PBE run on vacancy-ordered double perovskite Cs2PdCl6 finished: ρ_calc = 3.29 g/cc, energy relative to competing phases = -104 meV/atom, cohesion energy = 2.78 eV/atom